Relaxed structures from a DFT study of V on W's site at the 1/2⟨111⟩ 71° mixed dislocation in W (Im-3m)

They can include metastable forms and reference structures, such as a clean host or a free molecule. Learned potentials proposed many of the starting structures, and made any amorphous part.

The defect in the dipole's cell (VW608), relaxed in PBEsol with the first 426 atoms held:
609
Lattice="37.532 0 -0.4553 1.2473 31.2353 0.4388 0 0 8.1959" pbc="T T T"
W 36.922 8.81 -0.157
W 33.022 10.916 -0.154
W 36.726 13.341 -0.213
W 25.342 1.913 -0.13
W 33.29 2.059 -0.055
W 29.279 4.149 -0.1
W 21.42 4.219 -0.142
W 37.208 4.397 -0.07
W 25.363 6.362 -0.116
W 33.159 6.452 -0.11
W 17.566 6.561 -0.118
W 29.231 8.595 -0.12
W 21.526 8.669 -0.101
W 25.385 10.83 -0.106
W 17.797 11.057 -0.054
W 29.192 13.066 -0.135
W 21.614 13.177 -0.065
W 37.399 0.061 0.01
W 13.908 8.953 -0.039
W 6.756 9.249 0.12
W 10.371 11.446 0.058
W 2.994 11.273 0.212
W 26.29 24.372 0.174
W 22.369 26.709 0.159
W 22.564 31.059 0.244
W 3.523 6.744 0.343
W 26.559 28.706 0.284
W 30.724 26.583 0.443
W 30.574 30.956 0.372
W 3.838 2.419 0.469
W 34.691 28.949 0.456
W 7.907 4.784 0.565
W 35.304 20.107 0.642
W 34.958 24.601 0.555
W 20.04 2.066 0.737
W 11.978 2.424 0.666
W 35.546 11.012 0.735
W 35.432 15.554 0.689
W 31.661 17.626 0.715
W 31.445 22.164 0.694
W 27.98 1.911 0.811
W 24.043 4.155 0.781
W 31.907 4.207 0.823
W 16.131 4.413 0.751
W 27.957 6.356 0.797
W 20.171 6.474 0.792
W 35.771 6.537 0.798
W 12.288 6.76 0.789
W 24.091 8.611 0.802
W 31.803 8.641 0.783
W 16.423 8.842 0.838
W 27.934 10.818 0.79
W 20.313 10.959 0.836
W 24.13 13.098 0.822
W 31.718 13.124 0.751
W 27.919 15.289 0.785
W 24.166 17.601 0.849
W 27.91 19.725 0.782
W 35.968 2.169 0.872
W 12.826 11.303 0.92
W 20.399 15.504 0.876
W 24.369 22.143 0.865
W 9.076 9.259 1.008
W 1.271 26.945 0.972
W 5.451 11.428 1.072
W 1.678 13.475 1.123
W 1.591 18.018 1.079
W 25.101 26.576 1.12
W 21.138 28.942 1.104
W 1.912 8.925 1.174
W 25.244 30.956 1.188
W 2.36 4.516 1.311
W 6.277 6.861 1.318
W 29.261 28.708 1.277
W 33.258 31.059 1.315
W 2.561 0.18 1.399
W 6.558 2.53 1.437
W 29.542 24.377 1.395
W 33.459 26.722 1.402
W 37.383 29.07 1.386
W 37.806 20.226 1.523
W 33.908 22.313 1.539
W 37.581 24.701 1.46
W 14.682 2.297 1.61
W 10.719 4.663 1.593
W 34.229 13.221 1.635
W 37.92 15.684 1.569
W 34.142 17.763 1.59
W 30.37 19.81 1.641
W 22.698 1.971 1.667
W 30.627 1.967 1.747
W 26.66 4.128 1.707
W 18.784 4.309 1.671
W 34.549 4.293 1.742
W 22.768 6.404 1.702
W 30.556 6.389 1.712
W 14.949 6.658 1.708
W 26.66 8.584 1.707
W 18.968 8.748 1.732
W 34.368 8.715 1.682
W 30.483 10.849 1.685
W 22.843 10.88 1.731
W 26.659 13.057 1.709
W 30.436 15.331 1.663
W 26.661 17.521 1.716
W 26.745 21.979 1.705
W 11.452 9.096 1.848
W 15.3 11.17 1.795
W 19.111 13.28 1.779
W 22.894 15.396 1.759
W 22.994 19.936 1.793
W 7.911 11.514 1.931
W 23.532 24.479 1.924
W 4.376 9.074 2.019
W 4.16 13.613 1.998
W 23.842 28.814 2.048
W 19.877 31.177 2.043
W 0.517 11.131 2.072
W 27.912 26.455 2.149
W 27.909 30.916 2.146
W 0.861 6.637 2.158
W 31.981 28.82 2.245
W 35.952 31.177 2.249
W 1.129 2.289 2.257
W 5.096 4.655 2.27
W 36.144 26.841 2.329
W 9.261 2.533 2.429
W 36.43 22.428 2.415
W 32.297 24.494 2.371
W 17.369 2.176 2.541
W 9.531 6.867 2.54
W 36.726 13.341 2.519
W 32.94 15.429 2.542
W 36.627 17.897 2.471
W 32.826 19.965 2.501
W 25.342 1.913 2.602
W 29.279 4.149 2.632
W 21.42 4.219 2.59
W 13.451 4.529 2.555
W 25.363 6.362 2.616
W 33.159 6.452 2.622
W 17.566 6.561 2.614
W 29.231 8.595 2.612
W 21.526 8.669 2.631
W 36.922 8.81 2.575
W 25.385 10.83 2.626
W 33.022 10.916 2.578
W 29.192 13.066 2.597
W 25.4 15.314 2.639
W 29.167 17.53 2.582
W 29.065 21.989 2.593
W 37.399 0.061 2.742
W 33.29 2.059 2.677
W 37.208 4.397 2.662
W 13.908 8.953 2.693
W 17.797 11.057 2.678
W 21.614 13.177 2.667
W 21.683 17.723 2.705
W 25.449 19.793 2.655
W 10.371 11.446 2.79
W 2.529 29.18 2.769
W 6.756 9.249 2.852
W 2.994 11.273 2.944
W 2.88 15.809 2.904
W 26.289 24.372 2.905
W 22.369 26.709 2.891
W 26.559 28.706 3.016
W 22.564 31.059 2.976
W 3.523 6.744 3.075
W 30.574 30.956 3.104
W 3.838 2.419 3.201
W 30.724 26.583 3.175
W 34.69 28.949 3.188
W 7.907 4.784 3.297
W 34.958 24.601 3.287
W 11.978 2.424 3.398
W 35.432 15.554 3.421
W 31.661 17.626 3.447
W 35.304 20.107 3.374
W 31.445 22.164 3.426
W 27.98 1.911 3.543
W 20.04 2.066 3.469
W 24.043 4.155 3.513
W 16.131 4.413 3.483
W 27.957 6.356 3.529
W 20.171 6.474 3.524
W 35.771 6.537 3.53
W 12.288 6.76 3.521
W 24.091 8.611 3.534
W 31.803 8.641 3.515
W 27.934 10.818 3.522
W 35.546 11.012 3.467
W 31.718 13.124 3.483
W 27.919 15.289 3.517
W 27.909 19.725 3.514
W 35.968 2.169 3.604
W 31.907 4.207 3.555
W 16.423 8.842 3.57
W 20.313 10.959 3.568
W 24.13 13.098 3.554
W 20.399 15.504 3.608
W 24.166 17.601 3.581
W 24.369 22.143 3.597
W 9.076 9.259 3.741
W 12.826 11.303 3.652
W 1.271 26.945 3.704
W 5.451 11.428 3.804
W 1.591 18.018 3.811
W 21.138 28.942 3.835
W 1.912 8.925 3.906
W 1.678 13.475 3.855
W 25.101 26.576 3.852
W 25.244 30.956 3.92
W 2.36 4.516 4.043
W 6.277 6.861 4.05
W 29.261 28.708 4.009
W 33.258 31.059 4.047
W 2.561 0.18 4.131
W 29.542 24.378 4.127
W 33.459 26.722 4.134
W 37.383 29.07 4.118
W 6.558 2.53 4.169
W 37.581 24.701 4.192
W 14.682 2.297 4.342
W 10.719 4.663 4.325
W 37.92 15.684 4.301
W 34.142 17.763 4.322
W 37.806 20.226 4.255
W 33.908 22.313 4.271
W 22.698 1.971 4.399
W 26.66 4.128 4.439
W 18.784 4.309 4.403
W 22.768 6.404 4.434
W 30.556 6.389 4.444
W 14.949 6.658 4.44
W 26.66 8.584 4.439
W 34.368 8.715 4.414
W 30.483 10.849 4.417
W 26.659 13.057 4.441
W 34.229 13.221 4.367
W 30.436 15.331 4.395
W 26.661 17.521 4.448
W 30.37 19.81 4.373
W 26.745 21.979 4.436
W 30.627 1.967 4.479
W 34.549 4.293 4.474
W 18.968 8.748 4.464
W 22.843 10.88 4.463
W 15.3 11.17 4.526
W 19.111 13.28 4.511
W 22.894 15.396 4.491
W 22.995 19.936 4.525
W 11.452 9.096 4.58
W 7.911 11.514 4.663
W 4.16 13.613 4.73
W 23.532 24.479 4.656
W 4.376 9.074 4.751
W 0.517 11.131 4.804
W 23.842 28.814 4.78
W 19.877 31.177 4.775
W 0.861 6.637 4.89
W 27.912 26.455 4.881
W 27.908 30.916 4.878
W 1.129 2.289 4.989
W 5.096 4.655 5.002
W 31.981 28.82 4.977
W 35.952 31.177 4.981
W 36.43 22.428 5.147
W 32.297 24.494 5.102
W 36.144 26.841 5.061
W 9.261 2.533 5.161
W 36.627 17.897 5.203
W 32.826 19.965 5.233
W 25.342 1.913 5.334
W 17.369 2.176 5.273
W 21.42 4.219 5.322
W 13.451 4.529 5.287
W 25.363 6.362 5.348
W 17.566 6.561 5.346
W 9.53 6.866 5.272
W 29.231 8.595 5.344
W 36.922 8.81 5.307
W 33.022 10.916 5.31
W 29.192 13.066 5.329
W 36.726 13.341 5.251
W 32.94 15.429 5.274
W 29.167 17.53 5.314
W 29.065 21.989 5.325
W 33.29 2.059 5.409
W 29.279 4.149 5.364
W 37.207 4.397 5.394
W 33.159 6.452 5.354
W 21.526 8.669 5.363
W 13.908 8.953 5.425
W 25.385 10.83 5.358
W 17.797 11.057 5.41
W 21.614 13.177 5.399
W 25.4 15.314 5.371
W 21.683 17.723 5.437
W 25.449 19.793 5.387
W 37.399 0.061 5.474
W 10.371 11.446 5.522
W 2.529 29.18 5.501
W 6.756 9.249 5.584
W 2.88 15.809 5.636
W 26.29 24.372 5.637
W 22.369 26.709 5.623
W 2.994 11.273 5.676
W 26.559 28.706 5.748
W 22.564 31.059 5.708
W 3.523 6.744 5.807
W 30.574 30.956 5.836
W 3.838 2.419 5.933
W 30.724 26.583 5.907
W 34.69 28.949 5.92
W 7.907 4.784 6.029
W 34.958 24.601 6.019
W 11.978 2.424 6.13
W 35.304 20.107 6.106
W 20.04 2.066 6.201
W 24.043 4.155 6.245
W 16.131 4.413 6.215
W 31.803 8.641 6.246
W 35.546 11.012 6.199
W 31.718 13.124 6.215
W 27.919 15.289 6.249
W 35.432 15.554 6.153
W 31.661 17.626 6.179
W 27.909 19.725 6.246
W 31.445 22.164 6.158
W 27.98 1.911 6.275
W 35.968 2.169 6.336
W 31.907 4.207 6.287
W 27.957 6.356 6.261
W 20.171 6.474 6.256
W 35.771 6.537 6.262
W 12.288 6.76 6.253
W 24.091 8.611 6.266
W 16.423 8.842 6.302
W 27.934 10.818 6.254
W 20.313 10.959 6.3
W 24.13 13.098 6.286
W 20.399 15.504 6.34
W 24.166 17.601 6.313
W 24.369 22.143 6.329
W 12.826 11.303 6.384
W 1.271 26.945 6.436
W 9.076 9.26 6.472
W 5.451 11.428 6.536
W 1.591 18.018 6.543
W 1.912 8.925 6.638
W 1.678 13.475 6.587
W 25.101 26.576 6.584
W 21.138 28.942 6.567
W 29.261 28.708 6.741
W 25.244 30.956 6.652
W 2.36 4.516 6.775
W 6.277 6.861 6.782
W 33.258 31.059 6.779
W 2.561 0.18 6.863
W 6.558 2.53 6.901
W 29.542 24.377 6.859
W 37.581 24.701 6.924
W 33.459 26.722 6.866
W 37.383 29.07 6.85
W 37.92 15.684 7.033
W 37.806 20.226 6.987
W 33.908 22.313 7.003
W 22.698 1.971 7.132
W 14.682 2.297 7.074
W 18.784 4.309 7.135
W 10.719 4.663 7.057
W 34.368 8.715 7.146
W 30.483 10.849 7.149
W 34.229 13.221 7.099
W 30.436 15.331 7.127
W 34.142 17.763 7.054
W 30.37 19.81 7.105
W 30.627 1.967 7.211
W 26.66 4.128 7.171
W 34.549 4.293 7.206
W 22.768 6.404 7.166
W 30.556 6.389 7.176
W 14.949 6.658 7.172
W 26.66 8.584 7.171
W 18.968 8.748 7.196
W 22.843 10.88 7.195
W 26.659 13.057 7.173
W 19.111 13.28 7.243
W 22.894 15.396 7.223
W 26.661 17.521 7.18
W 26.745 21.979 7.169
W 11.452 9.096 7.312
W 15.3 11.17 7.259
W 22.995 19.936 7.257
W 7.911 11.514 7.395
W 23.532 24.479 7.388
W 4.376 9.074 7.483
W 0.517 11.131 7.536
W 4.16 13.613 7.462
W 23.842 28.814 7.512
W 19.877 31.177 7.507
W 0.861 6.637 7.622
W 27.912 26.455 7.613
W 27.909 30.916 7.61
W 1.129 2.289 7.721
W 5.096 4.655 7.734
W 31.981 28.82 7.709
W 35.952 31.177 7.713
W 32.297 24.494 7.835
W 36.144 26.841 7.793
W 9.261 2.532 7.893
W 36.627 17.897 7.935
W 36.43 22.428 7.879
W 17.369 2.176 8.005
W 13.451 4.529 8.019
W 9.531 6.866 8.004
W 32.94 15.429 8.006
W 29.167 17.53 8.046
W 32.826 19.965 7.965
W 25.4 15.314 8.103
W 25.449 19.793 8.119
W 29.065 21.989 8.057
W 21.683 17.723 8.169
W 2.529 29.18 8.234
W 2.88 15.809 8.368
W 6.654 13.709 0.131
W 7.912 0.321 0.568
W 15.942 0.061 0.671
W 16.619 13.394 0.892
W 16.707 17.961 0.935
W 20.519 20.07 0.919
W 9.16 13.719 0.996
W 12.926 15.846 0.955
W 9.166 18.19 1.001
W 5.34 20.392 1.029
W 12.973 20.368 0.979
W 1.453 22.524 1.032
W 16.843 22.491 0.979
W 9.171 22.655 1.003
W 20.87 24.58 1.005
W 5.267 24.85 1.003
W 13.046 24.826 1.008
W 17.034 26.928 1.043
W 9.164 27.104 1.005
W 5.194 29.271 0.968
W 13.122 29.265 1.047
W 5.386 15.909 1.051
W 10.575 0.281 1.526
W 15.42 15.737 1.839
W 19.199 17.847 1.822
W 11.655 13.64 1.864
W 7.903 15.953 1.928
W 11.691 18.145 1.891
W 15.504 20.281 1.877
W 7.89 20.423 1.923
W 19.395 22.397 1.875
W 4.02 22.598 1.932
W 11.729 22.628 1.9
W 15.645 24.764 1.922
W 7.867 24.88 1.916
W 3.914 27.032 1.891
W 11.778 27.08 1.932
W 7.841 29.325 1.902
W 4.104 18.115 1.963
W 19.688 26.826 1.963
W 15.779 29.172 1.978
W 5.246 0.281 2.342
W 13.255 0.179 2.469
W 14.137 13.516 2.74
W 17.909 15.62 2.723
W 10.42 15.928 2.805
W 14.205 18.065 2.78
W 6.631 18.175 2.848
W 18.021 20.184 2.767
W 10.438 20.413 2.818
W 21.911 22.286 2.752
W 6.593 22.644 2.836
W 14.29 22.57 2.813
W 18.252 24.677 2.83
W 2.662 24.786 2.824
W 10.459 24.873 2.829
W 6.544 27.089 2.814
W 10.479 29.323 2.843
W 6.654 13.71 2.863
W 2.8 20.323 2.868
W 14.399 27.017 2.857
W 18.451 29.062 2.905
W 7.912 0.322 3.3
W 15.942 0.061 3.404
W 16.619 13.394 3.624
W 9.16 13.719 3.728
W 12.926 15.846 3.688
W 16.707 17.961 3.668
W 9.163 18.185 3.735
W 20.52 20.07 3.651
W 12.976 20.362 3.717
W 16.849 22.491 3.712
W 9.165 22.655 3.741
W 20.87 24.581 3.737
W 5.267 24.85 3.735
W 13.05 24.831 3.746
W 9.162 27.108 3.738
W 5.194 29.272 3.7
W 5.386 15.909 3.783
W 5.341 20.392 3.762
W 1.453 22.524 3.765
W 17.034 26.928 3.776
W 13.121 29.265 3.779
W 10.575 0.281 4.258
W 11.655 13.64 4.596
W 15.42 15.737 4.571
W 19.199 17.847 4.554
W 11.69 18.145 4.624
W 15.504 20.282 4.61
W 19.396 22.397 4.607
W 7.867 24.881 4.649
W 3.914 27.032 4.623
W 7.841 29.326 4.635
W 7.903 15.952 4.66
W 4.104 18.115 4.695
W 7.89 20.422 4.656
W 4.021 22.598 4.664
W 11.73 22.628 4.656
W 15.646 24.763 4.655
W 19.688 26.826 4.695
W 11.777 27.08 4.665
W 15.778 29.171 4.71
W 5.246 0.281 5.074
W 13.255 0.179 5.201
W 14.137 13.516 5.472
W 17.909 15.621 5.455
W 10.42 15.928 5.538
W 14.203 18.069 5.513
W 18.021 20.184 5.5
W 21.912 22.286 5.485
W 6.543 27.089 5.546
W 6.654 13.709 5.595
W 6.631 18.175 5.58
W 2.8 20.324 5.601
W 10.44 20.418 5.556
W 6.598 22.645 5.569
W 14.284 22.57 5.551
W 18.252 24.677 5.563
W 2.662 24.786 5.556
W 10.462 24.868 5.566
W 14.396 27.013 5.59
W 18.45 29.062 5.637
W 10.479 29.324 5.576
W 7.912 0.321 6.032
W 15.943 0.061 6.136
W 16.619 13.394 6.356
W 12.926 15.847 6.42
W 16.707 17.962 6.399
W 20.52 20.07 6.383
W 16.848 22.491 6.445
W 5.194 29.271 6.432
W 9.16 13.719 6.461
W 5.386 15.909 6.515
W 9.164 18.186 6.467
W 5.341 20.392 6.493
W 12.969 20.376 6.453
W 1.453 22.524 6.496
W 9.182 22.654 6.477
W 20.87 24.581 6.469
W 5.268 24.85 6.467
W 13.041 24.817 6.482
W 17.033 26.928 6.507
W 9.163 27.107 6.471
W 13.121 29.264 6.511
W 10.575 0.281 6.99
W 11.655 13.64 7.328
W 15.42 15.738 7.302
W 19.199 17.847 7.286
W 15.502 20.284 7.342
W 19.395 22.397 7.339
W 7.903 15.953 7.392
W 4.104 18.116 7.427
W 11.691 18.148 7.355
W 7.893 20.425 7.388
W 4.021 22.598 7.396
V 11.729 22.628 7.376
W 15.643 24.762 7.386
W 7.869 24.88 7.381
W 19.688 26.826 7.427
W 3.914 27.032 7.355
W 11.777 27.077 7.397
W 15.778 29.171 7.442
W 7.841 29.325 7.367
W 5.246 0.282 7.806
W 13.255 0.179 7.933
W 14.136 13.516 8.204
W 17.909 15.621 8.187
W 14.205 18.065 8.244
W 18.02 20.184 8.232
W 21.912 22.286 8.216
W 10.421 15.929 8.27
W 6.632 18.176 8.312
W 2.8 20.323 8.332
W 10.446 20.428 8.278
W 6.594 22.644 8.299
W 14.273 22.57 8.272
W 18.251 24.677 8.295
W 2.662 24.786 8.288
W 10.467 24.86 8.288
W 14.398 27.016 8.32
W 6.544 27.088 8.278
W 10.479 29.322 8.307
W 18.451 29.062 8.369

The defect in the perfect supercell (VW215), relaxed in PBEsol with the first 36 atoms held:
216
Lattice="20.6059 0 -0.9107 11.5908 20.0759 0 0 0 8.1959" pbc="T T T"
W 7.727 8.923 0
W 11.591 11.153 0
W 23.182 13.384 0
W 19.318 15.615 0
W 10.303 8.923 0.911
W 6.439 11.153 0.911
W 18.03 13.384 0.911
W 21.894 15.615 0.911
W 9.015 6.692 1.821
W 9.015 11.153 1.821
W 20.606 13.384 1.821
W 20.606 17.845 1.821
W 7.727 8.923 2.732
W 11.591 11.153 2.732
W 23.182 13.384 2.732
W 19.318 15.615 2.732
W 10.303 8.923 3.643
W 6.439 11.153 3.643
W 18.03 13.384 3.643
W 21.894 15.615 3.643
W 9.015 6.692 4.553
W 9.015 11.153 4.553
W 20.606 13.384 4.553
W 20.606 17.845 4.553
W 7.727 8.923 5.464
W 11.591 11.153 5.464
W 23.182 13.384 5.464
W 19.318 15.615 5.464
W 10.303 8.923 6.375
W 6.439 11.153 6.375
W 18.03 13.384 6.375
W 21.894 15.615 6.375
W 9.015 6.692 7.285
W 9.015 11.153 7.285
W 20.606 13.384 7.285
W 20.606 17.845 7.285
W 20.596 0.018 -0.904
W 7.727 0 0
W 15.46 0.004 0.001
W 3.86 2.231 0
W 11.594 2.231 0
V 19.318 2.231 0.001
W 7.727 4.461 0
W 15.46 4.458 0.001
W 23.176 4.458 0
W 3.861 6.69 0.001
W 11.592 6.691 0
W 19.318 6.685 0
W 15.456 8.92 0
W 23.18 8.92 0
W 19.318 11.152 0
W 7.727 13.385 0
W 15.454 13.384 0
W 11.59 15.618 0.001
W 27.047 15.617 0
W 15.452 17.848 0.001
W 23.183 17.846 0
W 30.909 17.852 0.001
W 2.57 0.004 0.911
W 10.304 0 0.911
W 18.04 0.018 0.906
W 6.437 2.231 0.911
W 14.171 2.231 0.912
W 21.874 2.231 0.905
W 18.04 4.444 0.905
W 10.304 4.461 0.911
W 6.438 6.691 0.911
W 14.169 6.69 0.911
W 21.892 6.688 0.912
W 18.031 8.919 0.91
W 14.167 11.153 0.911
W 21.894 11.152 0.911
W 10.303 13.386 0.911
W 25.758 13.384 0.911
W 14.165 15.617 0.911
W 18.029 17.846 0.911
W 25.76 17.848 0.911
W 5.148 0.001 1.821
W 12.881 0.001 1.822
W 20.601 0.009 1.818
W 9.015 2.231 1.821
W 16.753 2.231 1.818
W 5.149 4.46 1.821
W 12.88 4.461 1.822
W 20.601 4.452 1.818
W 16.747 6.685 1.819
W 5.151 8.922 1.821
W 12.88 8.922 1.821
W 20.606 8.92 1.822
W 16.742 11.152 1.822
W 24.469 11.153 1.821
W 12.878 13.385 1.822
W 9.016 15.618 1.821
W 16.741 15.615 1.822
W 24.471 15.616 1.821
W 12.877 17.849 1.823
W 28.337 17.853 1.82
W 7.727 0 2.732
W 15.458 0.003 2.732
W 3.856 2.231 2.73
W 11.592 2.231 2.733
W 19.318 2.231 2.721
W 7.727 4.461 2.732
W 15.457 4.459 2.732
W 23.178 4.46 2.732
W 3.862 6.69 2.732
W 11.592 6.691 2.732
W 19.319 6.688 2.732
W 15.456 8.921 2.732
W 23.181 8.921 2.733
W 19.318 11.152 2.732
W 7.727 13.385 2.732
W 15.454 13.384 2.732
W 11.591 15.617 2.733
W 27.047 15.617 2.732
W 15.453 17.847 2.733
W 23.183 17.846 2.732
W 30.909 17.849 2.732
W 2.572 0.002 3.643
W 10.303 0 3.643
W 18.032 0.004 3.642
W 6.438 2.231 3.642
W 14.17 2.231 3.645
W 21.89 2.231 3.641
W 10.303 4.461 3.643
W 18.032 4.458 3.641
W 6.438 6.691 3.643
W 14.169 6.69 3.642
W 21.892 6.689 3.644
W 18.031 8.92 3.642
W 14.167 11.153 3.643
W 21.894 11.152 3.643
W 10.303 13.385 3.643
W 25.758 13.385 3.643
W 14.166 15.616 3.644
W 18.029 17.846 3.643
W 25.76 17.847 3.643
W 5.149 0.001 4.553
W 12.881 0.001 4.555
W 20.604 0.004 4.556
W 9.015 2.231 4.553
W 16.746 2.231 4.556
W 5.149 4.46 4.553
W 12.881 4.46 4.555
W 20.604 4.458 4.555
W 16.744 6.689 4.553
W 5.151 8.922 4.553
W 12.879 8.922 4.554
W 20.606 8.92 4.554
W 16.742 11.153 4.553
W 24.469 11.153 4.554
W 12.879 13.385 4.554
W 9.015 15.618 4.553
W 16.742 15.615 4.554
W 24.47 15.616 4.553
W 12.877 17.849 4.555
W 28.335 17.849 4.553
W 7.727 0 5.464
W 15.458 0.002 5.465
W 3.861 2.231 5.463
W 11.593 2.231 5.465
W 19.319 2.232 5.477
W 7.727 4.461 5.464
W 15.458 4.46 5.465
W 3.862 6.69 5.465
W 11.592 6.691 5.464
W 19.318 6.688 5.465
W 15.455 8.921 5.464
W 23.181 8.92 5.465
W 19.318 11.152 5.464
W 7.727 13.385 5.464
W 15.454 13.384 5.464
W 11.59 15.618 5.465
W 27.046 15.617 5.464
W 15.452 17.847 5.465
W 23.183 17.846 5.464
W 30.909 17.85 5.466
W 2.573 0.003 6.376
W 10.304 0 6.375
W 18.036 0.009 6.38
W 6.438 2.231 6.374
W 14.175 2.231 6.378
W 21.884 2.231 6.379
W 2.573 4.459 6.375
W 10.304 4.461 6.375
W 18.036 4.452 6.379
W 6.438 6.691 6.375
W 14.168 6.691 6.375
W 21.89 6.685 6.377
W 18.031 8.92 6.375
W 14.167 11.153 6.375
W 21.894 11.152 6.375
W 10.303 13.385 6.375
W 25.758 13.384 6.375
W 14.165 15.617 6.376
W 18.029 17.846 6.375
W 25.759 17.847 6.375
W 5.15 0.001 7.285
W 12.882 0.001 7.286
W 9.015 2.231 7.286
W 16.763 2.231 7.292
W 20.596 4.444 7.291
W 5.15 4.46 7.285
W 12.882 4.46 7.286
W 16.744 6.688 7.285
W 5.151 8.921 7.286
W 12.88 8.922 7.286
W 20.605 8.919 7.286
W 16.743 11.152 7.286
W 24.469 11.153 7.285
W 12.878 13.385 7.286
W 9.015 15.617 7.286
W 16.741 15.616 7.286
W 24.471 15.616 7.286
W 28.336 17.85 7.285
W 12.875 17.853 7.288
